First-principles data

HISS predicts that an O vacancy with added H and F near the interface of amorphous Al2O3 on β-Ga2O3(-201) (1.1 Å into the amorphous Al2O3 from interface 1) (remark: one site in one model; shallow levels aren't counted; its depth differs with its charge) has a stable charge across the gap of β-Ga2O3 of 2 e.
DFT-HSE06 predicts that Si on Ga's site with added H near the interface of amorphous SiO2 on β-Ga2O3(-201) (depth 2.5 Å in β-Ga2O3 (from interface 1)) (remark: one site in one model; shallow levels aren't counted; its depth differs with its charge) has a stable charge across the gap of β-Ga2O3 of 2 e.